Simulation summary

We ran r²SCAN on the Ta_Mo-H_i pair in Mo in Im3̄m (108-site supercell, 3.62 Å apart, sharing 1 host neighbour, H beside 4 Mo) and found that its nearest H–Mo separation is 1.83 Å.